Calculated properties

With SevenNet-0 (machine-learned potential), we obtain for Ti4MoCN4 in Imm2 (+2.25% uniaxial strain along [010]) a strain energy per atom of 6.822 meV per atom and a tension-positive uniaxial stress of 9.638 GPa.
Calculations on AlB$_5$N$_6$ in Cm (-3.6% (100) biaxial strain, out-of-plane dimension fixed) with PET-MAD-S 1.6 (machine-learned potential) yield a strain energy per atom of 47.48 meV per atom and a ⟨σ$_∥$⟩ (tension positive) of -34.36 GPa.
With optB88-vdW, we obtain for ordered RbCl$_{0.6}$Br$_{0.4}$ in Immm ((001) biaxial strain, ε = +0.5%) a strain energy per atom of 0.192 meV per atom and a ⟨σ$_∥$⟩ (tension positive) of 0.157 GPa.
Calculations on ordered Ba$_{0.5}$Sr$_{0.5}$HfO$_3$ in P4/mmm (+1.6% (110) biaxial strain, out-of-plane dimension fixed) with RPBE yield a strain energy per atom of 7.763 meV per atom and a ⟨σ$_∥$⟩ (tension positive) of 5.262 GPa.
Calculations on MoCrS4 in P-6m2 (+2.4% biaxial strain in the (0001) plane, other dimensions held) with PBE+D3(BJ) yield a strain energy per atom of 15.62 meV per atom and a ⟨σ$_∥$⟩ (tension positive) of 6.016 GPa.
With r²SCAN, we obtain for ordered Na$_{0.8}$Li$_{0.2}$Br in I4/mmm (under uniaxial strain of +1% in the [001] direction, other dimensions fixed) a strain energy per atom of 0.364 meV per atom and a tension-positive uniaxial stress of 0.451 GPa.
Calculations on alpha-AlH$_3$ (-2.25% (10$\bar{1}$0) biaxial strain, out-of-plane dimension fixed) with PET-OMAD-S (machine-learned potential) yield a strain energy per atom of 2.845 meV per atom and a ⟨σ$_∥$⟩ (tension positive) of -2.784 GPa.
Calculations on GeS in R3m ((0001) biaxial strain, ε = -3%) with GGA-PBEsol yield a strain energy per atom of 14.27 meV per atom and a ⟨σ$_∥$⟩ (tension positive) of -3.962 GPa.
Calculations on ordered In$_{0.5}$Ga$_{0.5}$Sb in P3m1 (under uniaxial strain of -3.6% in the [11$\bar{2}$0] direction) with RPBE+D3 yield a strain energy per atom of 8.681 meV per atom and a tension-positive uniaxial stress of -2.435 GPa.
With GGA-PBEsol, we obtain for ZnGeN$_2$ in P3m1 ((0001) biaxial strain, ε = +1.5%) a strain energy per atom of 5.383 meV per atom and a ⟨σ$_∥$⟩ (tension positive) of 5.019 GPa.
With GFN1-xTB (tight binding), we obtain for BN in P$\bar{6}$m2 (under uniaxial strain of +1% in the [11$\bar{2}$0] direction) a strain energy per atom of 2.184 meV per atom and a tension-positive uniaxial stress of 7.520 GPa.
Calculations on MnFeNi$_2$ in Pmmm ((001) biaxial strain, ε = +2.4%) with SevenNet-0 (machine-learned potential) (remark: not the ground state) yield a strain energy per atom of 9.612 meV per atom and a ⟨σ$_∥$⟩ (tension positive) of 5.341 GPa.
With PBE+D3(BJ), we obtain for ordered In$_{0.25}$Ga$_{0.75}$Se$_{0.5}$S$_{0.5}$ in P3m1 ((0001) biaxial strain, ε = +2.4%) a strain energy per atom of 8.470 meV per atom and a ⟨σ$_∥$⟩ (tension positive) of 2.348 GPa.
Calculations on Sc$_2$Ge$_2$Te$_5$ in P$\bar{3}$m1 (under uniaxial strain of -0.5% in the [11$\bar{2}$0] direction) with rev-vdW-DF2 yield a strain energy per atom of 0.162 meV per atom and a tension-positive uniaxial stress of -0.333 GPa.
With GGA-PBEsol, we obtain for Cu2CdSnO4 in C2/m (+0.75% biaxial strain in the (001) plane) a strain energy per atom of 0.976 meV per atom and a ⟨σ$_∥$⟩ (tension positive) of 1.646 GPa.
Calculations on ordered WTiSi$_{1.5}$Ge$_{0.5}$ in Pmm2 (+2% (010) biaxial strain, out-of-plane dimension fixed) with PET-OMat-S (machine-learned potential) yield a strain energy per atom of 12.10 meV per atom and a ⟨σ$_∥$⟩ (tension positive) of 6.008 GPa.
Calculations on ScIn$_2$AlO$_6$ in Cm ((010) biaxial strain, ε = +2%) with SevenNet-0+D3(BJ) (machine-learned potential) yield a strain energy per atom of 7.807 meV per atom and a ⟨σ$_∥$⟩ (tension positive) of 5.110 GPa.
With GFN1-xTB (tight binding), we obtain for ordered Ga$_{1.5}$Al$_{0.5}$O$_3$ in Cm (under uniaxial strain of +1.6% in the [010] direction, other dimensions fixed) a strain energy per atom of 1.975 meV per atom and a tension-positive uniaxial stress of 3.522 GPa.
With GGA-PBEsol, we obtain for ordered AlP$_{0.5}$As$_{0.5}$ in R3m (+3% (0001) biaxial strain, out-of-plane dimension fixed) a strain energy per atom of 21.95 meV per atom and a ⟨σ$_∥$⟩ (tension positive) of 5.138 GPa.
Calculations on AgLiClBr in P3m1 ((10$\bar{1}$0) biaxial strain, ε = +1%) with GGA-PBE yield a strain energy per atom of 0.344 meV per atom and a ⟨σ$_∥$⟩ (tension positive) of 0.281 GPa.
With GGA-PBE, we obtain for Ag$_2$TeO$_3$ in C2/m (under uniaxial strain of -1% in the [100] direction) a strain energy per atom of 0.064 meV per atom and a tension-positive uniaxial stress of -0.101 GPa.
With MACE-MPA-0 (machine-learned potential), we obtain for TiGeSi$_2$O$_8$ in Immm (+2% (100) biaxial strain, out-of-plane dimension fixed) a strain energy per atom of 10.78 meV per atom and a ⟨σ$_∥$⟩ (tension positive) of 8.927 GPa.
Calculations on SiGe7 in Pmm2 (+2% biaxial strain in the (100) plane, other dimensions held) with CHGNet 0.3.0 (machine-learned potential) yield a strain energy per atom of 6.307 meV per atom and a ⟨σ$_∥$⟩ (tension positive) of 2.023 GPa.
With MACE-MPA-0 (machine-learned potential), we obtain for rock-salt NaF in Fm$\bar{3}$m (under uniaxial strain of -2% in the [110] direction) a strain energy per atom of 1.112 meV per atom and a tension-positive uniaxial stress of -1.321 GPa.